Calculated properties

Q: What does r2SCAN+rVV10 give for CsCl-type GaRu?
A: The density is 10.61 g/cm³, the energy above competing phases is 4 meV/atom, the cohesive energy is 5.20 eV/atom and the states at Fermi level is 0.86 per eV per atom.

Q: What does r2SCAN+rVV10 give for Cd11FeAs24 (space group C222)?
A: The density is 5.81 g/cm³, the energy above competing phases is 41 meV/atom and the cohesive energy is 2.68 eV/atom.

Task: estimate the r2SCAN+rVV10 result for Rh3GdB2 (space group P6/mmm).
Answer: density 10.35 g/cm³, energy above competing phases -8 meV/atom, cohesive energy 6.48 eV/atom and states at Fermi level 0.49 per eV per atom

Q: What does optB86b-vdW give for Ga4CdAs4S (space group R3m)?
A: The density is 5.10 g/cm³ and the energy above competing phases is 4 meV/atom.

Q: What does DFT-r2SCAN give for Y3CdN (space group Imma)?
A: The density is 5.85 g/cm³, the energy above competing phases is -57 meV/atom, the cohesive energy is 4.65 eV/atom and the states at Fermi level is 0.13 per eV per atom.

Q: What does r2SCAN+rVV10 give for Sn16Zn7Cd8PdSb32 (space group P-4)?
A: The density is 5.77 g/cm³, the energy above competing phases is 25 meV/atom, the cohesive energy is 2.74 eV/atom and the states at Fermi level is 0.19 per eV per atom.

Task: estimate the DFT-r2SCAN result for B6C (space group R-3m).
Answer: density 2.36 g/cm³, energy above competing phases 54 meV/atom, cohesive energy 6.44 eV/atom and states at Fermi level 0.08 per eV per atom

Task: estimate the HSE06+D3 result for Nd2NI3 (space group C2/m).
Answer: density 6.16 g/cm³ and energy above competing phases 29 meV/atom

Q: What does DFT-r2SCAN give for AlLi5Si2O8 (space group P2_1)?
A: The density is 2.56 g/cm³, the energy above competing phases is 21 meV/atom and the cohesive energy is 5.49 eV/atom.

Q: What does DFT-r2SCAN give for La3As4 (space group I-43d)?
A: The density is 6.37 g/cm³, the energy above competing phases is 220 meV/atom, the cohesive energy is 4.69 eV/atom and the states at Fermi level is 0.68 per eV per atom.

Task: estimate the r2SCAN+rVV10 result for TlSb (space group P6_3mc).
Answer: density 7.37 g/cm³, energy above competing phases 171 meV/atom, cohesive energy 2.43 eV/atom and states at Fermi level 0.04 per eV per atom

Task: estimate the DFT-r2SCAN result for IrZr3N (space group Cmcm).
Answer: density 9.41 g/cm³, energy above competing phases -16 meV/atom, cohesive energy 7.07 eV/atom and states at Fermi level 0.50 per eV per atom

Q: What does r2SCAN+rVV10 give for PtCuPS2 (space group Cmc2_1)?
A: The density is 7.15 g/cm³, the energy above competing phases is -54 meV/atom and the cohesive energy is 4.53 eV/atom.

Q: What does DFT-PBEsol give for Bi3Sc4Te (space group Cmmm)?
A: The density is 7.53 g/cm³, the energy above competing phases is 10 meV/atom and the states at Fermi level is 0.34 per eV per atom.

Q: What does r2SCAN+rVV10 give for Bi2Ca3Se6 (space group R-3m)?
A: The density is 5.58 g/cm³, the energy above competing phases is 12 meV/atom and the cohesive energy is 4.00 eV/atom.

Q: What does DFT-PBEsol give for NiGe (space group P4/nmm)?
A: The density is 8.53 g/cm³, the energy above competing phases is 98 meV/atom and the states at Fermi level is 0.31 per eV per atom.

Task: estimate the r2SCAN+rVV10 result for Bi2Mg2Ca (space group P-3m1).
Answer: density 5.66 g/cm³, energy above competing phases -93 meV/atom and cohesive energy 2.89 eV/atom
In experiments on Bi2Mg2Ca (P-3m1), the density is 5.8 g/cm³ (Al2CaSi2 type, direct density measurement).

Task: estimate the DFT-r2SCAN result for Nb5As4 (space group I4/m).
Answer: density 7.46 g/cm³, energy above competing phases 30 meV/atom, cohesive energy 5.56 eV/atom and states at Fermi level 0.34 per eV per atom

Task: estimate the r2SCANh result for Al16Cu16PoSe16S15 (space group C2).
Answer: density 4.36 g/cm³ and energy above competing phases 17 meV/atom

Q: What does DFT-r2SCAN give for YTlP2Se6 (space group P2_1)?
A: The density is 5.12 g/cm³, the energy above competing phases is -32 meV/atom and the cohesive energy is 3.58 eV/atom.

Q: What does r2SCAN+rVV10 give for BaK6Br8 (space group Fm-3m)?
A: The density is 2.96 g/cm³, the energy above competing phases is 39 meV/atom and the cohesive energy is 3.36 eV/atom.

Task: estimate the r2SCAN+rVV10 result for NaSCN (space group Pnma).
Answer: density 1.86 g/cm³, energy above competing phases 66 meV/atom and cohesive energy 4.63 eV/atom
Experiment gives it a density of 1.7 g/cm³.

Task: estimate the r2SCAN+rVV10 result for Sr4UN4 (space group C2/m).
Answer: density 5.90 g/cm³, energy above competing phases 60 meV/atom, cohesive energy 4.80 eV/atom and states at Fermi level 0.13 per eV per atom

Q: What does DFT-r2SCAN give for ordered Mg0.2Zn0.8O (space group Cmc2_1)?
A: The density is 5.14 g/cm³, the energy above competing phases is 20 meV/atom and the cohesive energy is 4.06 eV/atom.

Q: What does r2SCAN+rVV10 give for InBiS3 (space group Cmc2_1)?
A: The density is 5.55 g/cm³, the energy above competing phases is 69 meV/atom and the cohesive energy is 3.42 eV/atom.

Task: estimate the DFT-r2SCAN result for anti-rutile Ti2N.
Answer: density 4.95 g/cm³, energy above competing phases -49 meV/atom, cohesive energy 6.18 eV/atom and states at Fermi level 0.45 per eV per atom
When it is measured, the density is 4.913 g/cm³ (X-ray density).

Q: What does DFT-r2SCAN give for LiPdAu2O4 (space group C2/m)?
A: The density is 10.05 g/cm³, the energy above competing phases is 25 meV/atom, the cohesive energy is 3.67 eV/atom and the states at Fermi level is 0.41 per eV per atom.

Q: What does DFT-r2SCAN give for Pd4SrSb2 (space group P4_2/mnm)?
A: The density is 8.91 g/cm³, the energy above competing phases is 31 meV/atom, the cohesive energy is 4.00 eV/atom and the states at Fermi level is 0.46 per eV per atom.

Q: What does r2SCAN+rVV10 give for AgSbSe2 (space group Pnma)?
A: The density is 6.08 g/cm³, the energy above competing phases is 27 meV/atom and the cohesive energy is 3.03 eV/atom.
In the lab, AgSbSe2 (cubic, Fm-3m) shows a density of 6.64 g/cm³.

Q: What does DFT-r2SCAN give for eulytite (Bi4Si3O12)?
A: The density is 6.74 g/cm³, the energy above competing phases is -24 meV/atom and the cohesive energy is 5.19 eV/atom.
Measurements on it find a density of 6.6 g/cm³ (eulytite).

Q: What does DFT-r2SCAN give for ordered Ta0.5Nb0.5O2 (space group I4_1/a)?
A: The density is 7.95 g/cm³, the energy above competing phases is 59 meV/atom and the cohesive energy is 7.11 eV/atom.

Task: estimate the DFT-r2SCAN result for Ga15SbTe8Se32 (space group I-4).
Answer: density 5.13 g/cm³, energy above competing phases 21 meV/atom and cohesive energy 3.05 eV/atom